Computed values

A substitutional mercury atom (HgIn) in bcc In (1 out of 32) was studied in PBE, where its lattice parameter a equals 3.813 Å, its average of the 8 shortest interatomic distances from the doping site equals 3.249 Å and its relative variation of the volume per atom equals -0.360 %.
Within PBE, AgCo [No. 187] is found to have a lattice parameter a of 2.709 Å, a lattice parameter c of 4.593 Å, a density of 9.489 g/cm^3, an average nearest-neighbour interatomic distance of 2.709 Å and a minimum interatomic distance of 2.709 Å.
In the lab, Sn (I41/amd) shows a = 5.83, c = 3.18 Å (β) and a density of 7.29 g/cm³ (β (white, body-centred tetragonal)). beta-Sn [No. 141] was studied in PBE, where its lattice parameter a equals 5.914 Å, its lattice parameter c equals 3.220 Å, its density equals 7.001 g/cm^3, its average nearest-neighbour interatomic distance equals 3.065 Å and its minimum interatomic distance equals 3.065 Å.
Substitutional sodium on the strontium site (NaSr) in SrLi2 [No. 227] (1 out of 16) was studied in PBEsol, where its lattice parameter a equals 9.063 Å, its average of the 16 shortest interatomic distances from the doping site equals 3.770 Å and its relative variation of the volume per atom equals -1.225 %.
When NbN (P63/mmc) is measured, a = 2.968, c = 5.549 Å (δ', anti-NiAs type, 298 K). Within PBE, delta′-NbN [P63/mmc] is found to have a lattice parameter a of 2.982 Å and a lattice parameter c of 5.566 Å.
Within LDA, substitutional lead on the gallium site (PbGa) in 2H-GaAs (1 out of 24) is found to have a lattice parameter a of 3.977 Å, a lattice parameter c of 6.544 Å, an average of the 4 shortest interatomic distances from the doping site of 2.690 Å and a relative variation of the volume per atom of 2.114 %.
ordered W0.5Mo0.5Si2 [No. 123] was studied in PBEsol, where its lattice parameter a equals 3.200 Å and its lattice parameter c equals 7.828 Å.
RuPdSi2 [P21] was studied in PBEsol, where its lattice parameter a equals 4.717 Å, its b-axis length equals 4.709 Å, its lattice parameter c equals 4.727 Å, its density equals 8.343 g/cm^3, its average nearest-neighbour interatomic distance equals 2.451 Å and its interaxial angle β in the conventional cell equals 91.74 °.
Within r2SCAN, PdTi3Si4 [No. 6] is found to have a lattice parameter a of 4.939 Å, a b-axis length of 3.669 Å, a lattice parameter c of 6.550 Å and an interaxial angle β in the conventional cell of 90.10 °.
Substitutional nickel on the aluminum site (NiAl) in ZnAl3 [No. 221] (1 out of 24) was studied in PBE, where its lattice parameter a equals 3.997 Å, its average of the 12 shortest interatomic distances from the doping site equals 2.748 Å and its relative variation of the volume per atom equals -2.049 %.
Bi4Sb2Te9 [P-1] was studied in r2SCAN+rVV10, where its lattice parameter a equals 4.352 Å, its b-axis length equals 10.77 Å and its lattice parameter c equals 11.54 Å.
Substitutional sulfur on the nitrogen site (SN) (site 4 of 4) in GaAl2In3N6 [No. 8] (1 out of 24) was studied in PBEsol, where its lattice parameter a equals 5.786 Å, its b-axis length equals 10.02 Å, its lattice parameter c equals 5.871 Å, its average of the 4 shortest interatomic distances from the doping site equals 2.367 Å and its relative variation of the volume per atom equals 2.648 %.